formula & symmetry & system & method & remark & result \\
\hline
conversion of HCl + ZrF3(OSi(OH)3) to Si(OH)4 + ZrF3Cl in water & - & 1 M undissociated species in pure water, implicit solvent only & PBE0-D3(BJ)/SMD//B3LYP-D4 & checked against only a few measurements & Gibbs energy of reaction at 25 °C -13.6 kJ/mol \\
indium zinc oxide (amorphous, 2 In per 1 Zn) & - & O atom (bonded to 3 In and 1 Zn; 3.18 Å from the defect) at two interstitial H from a split H2 (charge 0; as one H on metal and a hydroxyl; the metals nearest to either H are Zn at 1.6 Å, Zn at 2.4 Å, In at 2.5 Å, Zn at 2.6 Å and In at 2.7 Å) & HSE06 on r2SCAN geometries & such values missed their lab check; a learned potential made the glass & quadrupole coupling C_Q of ¹⁷O 2.94 MHz \\
the reaction SiCl4* → SiCl3* + Cl* on Ru/Si-terminated CsCl-type RuSi(110) precovered with 2.1 tmm per nm² & - & 0.97 nm² cell, tmm: trimethylenemethane & RPBE//rev-vdW-DF2 & DFT didn't follow the whole path & energy of the transition state relative to the gas-phase reactant 1.48 eV \\
4H-SiC & No. 186 & Pt on the Si site (Pt(Si)), 4H polytype, charge -1, spin 3/2, on the hexagonal site of Si, about C3v symmetry, nucleus: Si with 4 C at 1.87 to 1.89 Å, 6.19 Å from the atom with the most spin, mean of 3 alike & r2SCAN on HSE06 geometries & - & net spin on the atom (in its Voronoi cell) 0.004 electrons \\
(111) surface of MgO, hydroxylated with 13.1 bridging OH per nm² & - & band of the bend of OH bonded to three Mg (mixed with the bend of OH bonded to Hf and three Mg; the 3rd highest in wavenumber of 4 such; 3 modes per cell) at the reacting site after the step O-H* + Hf(NMe2)4 → O-Hf(NMe2)3* + HNMe2, 0.9 nm² surface cell & rev-vdW-DF2 & not checked against measurements; the product may have lower forms & infrared intensity (per cell, field normal to the surface) 24 km/mol \\
a free-standing (101) film of 8 cation layers cut from polar orthorhombic (Pca21) HfO2 & - & polar axis c, with 3 HF taken up on each face per 36 Å² cell & r2SCAN on r2SCAN+rVV10 geometries & not checked against measurements; includes the effect of the field from its faces' net charge; the bare film is only metastable; it may have no barrier to the lower form; only metastable & energy change from the bare film (per HF taken up, negative if favorable) -2.110 eV \\
wurtzite ZnO & - & vacancy–Ag defect pair (v(Zn)–Ag(Zn)), charge -2, spin 1/2, about Cs symmetry, nucleus: Ag with 4 O at 1.97 to 2.39 Å, part of the defect and with the most spin & PBEsol on HSE06 geometries & - & net spin on the atom (in its Voronoi cell) 0.338 electrons \\
gas-phase dissociative ionization e⁻ + NbF5(OMe2) → NbF4(OMe2)⁺ + F + 2 e⁻ & - & - & PBE0-D3(BJ)//ωB97X-D3(BJ) & not checked against measurements & thermochemical threshold energy at 0 K 12.22 eV \\
zincblende InP & No. 216 & vacancy–O defect pair (v(In)–O(P)), charge -1, spin 1/2, about Cs symmetry, nucleus: In with 4 P at 2.54 to 2.58 Å, 2.55 Å from the atom with the most spin, mean of 2 alike & DD-PBE0 on HSE06 geometries & the isotropic part lacks core polarization & isotropic ¹¹⁵In hyperfine coupling a -86.4 MHz; axial ¹¹⁵In hyperfine coupling b (A∥ = a + 2b) 2.95 MHz \\
V_Si near the SiO2/Si(111) interface & - & Si side of interface 2, 0.7 Å in, 1×O + 3×Si bonding & r2SCAN & one site in one model; a lower electronic state wasn't relaxed; a nearby site is lower; a lower state of another sort isn't counted; the defect moves or rebonds away from this site; not converged with the cell's size; the same calculation in HSE06 missed its lab check & effective correlation energy U (charge +1) -0.95 eV \\
diamond cubic Si & No. 227 & N–B defect pair (N(Si)–B(Si)), total magnetic moment 0 μB for q = 0 and 1 μB for q = -1 & HISS & - & mass-weighted displacement ΔQ between the charge states (0/-1) 0.78 amu^½ Å; largest displacement of an atom between the charge states (0/-1) 0.08 Å \\
TMS-functionalized amorphous SiO2 with 2.1 O-TMS groups/nm² and 2.1 OH groups/nm² & - & etch step (*O)3Si(OH) + HF(g) + H2O(g) → (*O)2SiF(OH) + *OH + H2O(g) (HF breaking the Si-O back bond, with H2O as the proton's relay), Si site, reactant r(Si-O) = 1.60, 1.61, 1.62, 1.65 Å, rupture of the 1.61 Å bond, A_cell = 1.45 nm² & HSE06-D3(BJ)//r2SCAN+rVV10 & not checked against measurements; one patch of a glass that a learned potential made; one site of one small amorphous model; the product is barely a minimum & reaction energy (from the separated reactants to the adsorbed products, before desorption) 0.46 eV \\
Hf(NEtMe)4 adsorbed on bare GaN(10-10) & - & adsorbed as the whole molecule, 0.55 per square nanometre & HSE06-D3//r2SCAN+rVV10 & not checked against measurements; partly dissociated, with a bond stretched by over 18% & adsorption energy (negative if bound) -4.88 eV \\
first transition state in the aqueous oxidation of the Ge-Si bond of GeH2F-SiH3 (a cluster model of SiGe) by peracetic acid & - & 3 further explicit waters, etchant at 1 mol/L, multistep oxidation; at this point: Si-O forms & ωB97M-V/SMD//B3LYP-D4 & - & Ge-Si Wiberg bond order (bond to the leaving group) 0.93; intrinsic atomic orbital charge on the central Ge 0.68 e; intrinsic atomic orbital charge on the leaving Si 0.51 e \\
the reaction CH3OH* → CH3O* + H* on Mo(321) precovered with 2.4 (Cp) per nm² & - & 1.67 nm² cell & rev-vdW-DF2 & the layer has a lower arrangement that the search missed & O-H distance in the transition state (breaking bond) 1.29 Å; magnitude of the transition state's imaginary frequency (rigid slab) 1349 cm-1; net Bader charge on the adsorbate in the transition state -0.45 e; zero-point correction to the forward barrier -0.19 eV \\
amorphous phase of In-Ga-Zn-O with 2:1:2 cation stoichiometry & - & O atom (bonded to 1 In, 1 Ga and 1 Zn at 1.80 to 2.05 Å), pristine structure from quench run 7 & r2SCAN with semicore states & such values missed their lab check; a learned potential made the glass & quadrupole coupling C_Q of ¹⁷O 4.88 MHz \\